Computed values

Zr2MnAl3 [R-3m]
functional: DFT-r2SCAN
elastic shear modulus: 89 GPa
Young's modulus: 212 GPa

WB3 [P-3m1]
functional: DFT-r2SCAN
elastic shear modulus: 250 GPa
Young's modulus: 592 GPa

Ti$_{2}$WC$_{3}$ [P$\bar{3}$m1]
functional: DFT-r2SCAN
elastic shear modulus: 220 GPa
Young's modulus: 531 GPa

Cu$_{3}$Nb$_{2}$O$_{8}$ [P$\bar{1}$]
functional: DFT-r2SCAN
elastic shear modulus: 54 GPa
Young's modulus: 140 GPa

ThCoGe$_{2}$ [Cmcm]
functional: DFT-r2SCAN
elastic shear modulus: 62 GPa
Young's modulus: 160 GPa

ZnInAlSnN$_{4}$ [P2$_{1}$]
functional: r²SCAN+rVV10
elastic shear modulus: 78 GPa
Young's modulus: 202 GPa

Th$_{2}$BCl$_{2}$ [R$\bar{3}$m]
functional: r²SCAN+rVV10
elastic shear modulus: 22 GPa
Young's modulus: 56 GPa

CaAl$_{2}$Te$_{4}$ [R$\bar{3}$m]
functional: r²SCAN+rVV10
elastic shear modulus: 16 GPa
Young's modulus: 39 GPa

NaCuO [I4/mmm]
functional: DFT-r2SCAN
elastic shear modulus: 24 GPa
Young's modulus: 64 GPa

Ti3O [Pmma]
functional: DFT-r2SCAN
elastic shear modulus: 105 GPa
Young's modulus: 255 GPa

CuCrO4 [Cmcm]
functional: r²SCAN+U+rVV10
elastic shear modulus: 33 GPa
Young's modulus: 87 GPa

Tl$_{2}$GeO$_{3}$ [P2$_{1}$/c]
functional: DFT-r2SCAN
elastic shear modulus: 13 GPa
Young's modulus: 32 GPa